DFT results

Calculations on Fe6Ni2As3P (Pm) with PBEsol yield a theoretical electronic band gap of 0.00 eV.